Calculated properties

optB88-vdW//rev-vdW-DF2 predicts that the reaction Ru(Me-amd)(CO)* → Ru(CO)* + Me-amd* on Ru(0001) precovered with 9.8 O per nm² (1.02 nm² cell, Me-amd: N,N'-dimethylacetamidinate) (remark: the same calculation in rev-vdW-DF2 missed its lab check on clean surfaces' barriers; DFT didn't follow the whole path; it binds differently on the clean surface) has a change in apparent activation energy relative to the clean surface, both measured from the gas phase of 1.98 eV.